First-principles data

We ran PBEsol on an isolated Co adatom on Al(111) whose top layer contains Pd at a fraction of 1/4 (remark: not checked against measurements; the adatom is metastable, as it's lower once it enters or rearranges the surface; functionals disagree on its spin; the added element's arrangement is assumed) and found that its Ea for exchange with a surface atom is 0.563 eV.
When a single Mo adatom on Ta(110) with Si in a quarter of its top layer is calculated with RPBE (remark: not checked against measurements; a lower route may have been missed; the adatom is metastable, as it's lower once it enters or rearranges the surface; it may sink or react before it hops; the added element's arrangement is assumed), the Ea for exchange with a surface atom is 0.632 eV.